Computed values

the aqueous cleavage of the Si-N bond of SiF3-NHSiH3 (a cluster model of silicon nitride) by water, 2 further explicit waters, in pure water, associative path by DLPNO-CCSD(T)/CBS//B3LYP-D4 plus ωB97M-V/SMD solvation (remark: this method missed its lab check; no saddle was found, so a constrained structure stands in for it) → Gibbs free energy of the fifth transition state (Si–N bond cleavage) relative to the separated reactants at 25 °C -1.6 kJ/mol